ZnGa2S4 (I-42m)
functional: DFT-LDA
formation energy: -0.83 eV/atom

Y4Pd3PtBi4 (P-43m)
functional: DFT (PBEsol)
lowest optical phonon at the zone centre (negative if imaginary): 77.60 cm⁻¹

MgZn3Te4 (P-43m, no. 215)
functional: r2SCAN+D4
lowest optical phonon at the zone centre (negative if imaginary): 54.84 cm⁻¹
mean electronic relative permittivity: 7.021
long-wavelength refractive index (mean over directions): 2.650
birefringence (extraordinary less ordinary index): 0.000

LiNbPtCd (F-43m)
functional: DFT-LDA
elastic constant C44: 110.4 GPa
Poisson's ratio (Hill average): 0.313
longitudinal speed of sound in a polycrystal: 4.986 km/s
transverse speed of sound in a polycrystal: 2.601 km/s
elastic Debye temperature: 349.4 K

defect chalcopyrite CdAl2Te4
functional: DFT (PBEsol)
hole mass (harmonic mean over directions): 0.285 m_e
shear modulus (Hill average): 17.06 GPa
Young's modulus (Hill average): 43.04 GPa
elastic constant C11: 44.19 GPa
elastic constant C12: 18.93 GPa

β-Sn (I41/amd)
functional: PET-OMAD-S (machine-learned potential)
lowest optical phonon at the zone centre (negative if imaginary): 40.59 cm⁻¹

BaGa4Al3 (P4/mmm, no. 123)
functional: SG4
density of states within about 0.2 eV of the Fermi level: 0.285 states/eV per atom

Al5AsSb4 (Cm, no. 8)
functional: SOGGA
formation energy: -0.08 eV/atom

Sc3VO6 (R3, no. 146)
functional: HSE06 hybrid DFT
net magnetic moment: 0.20 μB/atom

Ba3SrAg4S6 (Cm, no. 8)
functional: OFR2
volume: 24.3 Å³/atom

LiSrP (R-3m, no. 166)
functional: DFT (PBEsol)
remark: without LO-TO splitting
highest zone-center phonon frequency: 428 cm-1

cuprite (red copper oxide), uniaxial strain ∥ [110]: +3%
functional: B3LYP
theoretical band gap: 2.47 eV
lab value: unstrained Cu2O (Pn-3m): band gap 2.17 eV (0 K)